* OH/H-terminated Ge(100)-(2×1) (one of each per dimer, all OH on the same side of the dimer row), Cl atom (in Cl3Zr; bonded to Zr; one of 3 alike) of reacted ZrCl4 (split into Cl3HOZr (with OH from the slab, on O) and Cl (on Ge)), coverage 0.78 per nm²: HSE06 ΔSCF on r2SCAN+rVV10 geometries (remark: not checked against measurements; other products may be lower) Cl 2p3/2 core-electron binding energy shift (ΔCEBE) relative to Cl bound to Zr in an isolated ZrCl4 molecule -2.45 eV
* cubic yttria, defect pair of a Si substitutional on Y and the Y vacancy (SiY–VY), charge -2, on the Y site with 6 O at 2.25 to 2.33 Å, atom: O with 3 Y at 2.13 to 2.22 Å, 2.6 Å from the defect: PBEsol ΔSCF on r2SCAN geometries (remark: such values missed their lab check) O 1s core-level shift relative to the perfect crystal -1.22 eV
* cuprite copper(I) oxide, Cl substitutional on O (ClO), net spin 1 μB at charge 0 and 0 μB at charge -1, in a metastable form at charge -1: HISS (remark: it has rearranged away from the named sites; one charge is never the lowest (negative U); such values missed their lab check) photon energy of vertical emission on electron capture at charge 0, if radiative 0.61 eV, vertical electron photoionization energy of the defect in charge state -1 1.31 eV, E_em for hole capture at q = -1 (vertical, if radiative) 1.54 eV, vertical photoionization energy for hole emission from charge state 0 2.25 eV
* bare Ru(0001) surface, band of the N-C stretch of CH2 bonded to N and Ru (mixed with the N-C stretch of CH3 bonded to N; one mode per cell) at the reacting site after the step NMe2* → MeN=CH2* + H* (earlier: NMe2 is adsorbed alone), 1.0 nm² cell: DFT-PBEsol (remark: such values missed their lab check in r2SCAN+rVV10; the product may have lower forms) wave number (harmonic) 924 cm⁻¹
* cubic ordered In0.25Al0.75As (P-43m, No. 215), Li substitutional on Al (LiAl), an ordered alloy: DFT-HSE06 d_NN(Li–As) at q = 0 2.51 Å, distance of the Li atom from the lattice site, charge 0 0.01 Å, d_NN(Li–As) at q = -1 2.45 Å, distance of the Li atom from the lattice site, charge -1 0.07 Å, d_NN(Li–As) at q = -2 2.47 Å, distance of the Li atom from the lattice site, charge -2 0.01 Å
* amorphous InGaZnO4 (cooled at 3 K/ps), O atom (bonded to 2 Ga and 1 Zn at 1.85 to 2.04 Å), defect-free, quenched sample 6: DFT-r2SCAN (remark: such values missed their lab check; a learned potential made the glass) nuclear quadrupole coupling constant C_Q of ¹⁷O 4.60 MHz, quadrupolar asymmetry 0.10
* single Mg atom adsorbed at a close-packed step of V(110): transition-state theory on r2SCAN+rVV10 with PBEsol's prefactor (remark: this method missed its lab check on barriers; the search for paths was incomplete; a saddle lies slightly off the traced path; the program warned about an electronic state; the prefactor is assumed, and may be tenfold off) single-path rate of adatom descent at the step via atomic exchange at 25 °C 0.0016 s⁻¹, single-path rate of adatom descent at the step via atomic exchange at 100 °C 1.7 s⁻¹, single-path rate of adatom descent at the step via atomic exchange at 250 °C 4600 s⁻¹, single-path rate of adatom descent at the step via atomic exchange at 400 °C 370000 s⁻¹
* reactant complex (RC) of the silylation CuI(g) + SiH2Cl2(g) → Cu(SiHCl2)(g) + HI(g), singlet: r2SCAN-D4//ωB97X-D3(BJ) (remark: not checked against measurements) ΔH(298 K) relative to separated reactants -95.5 kJ/mol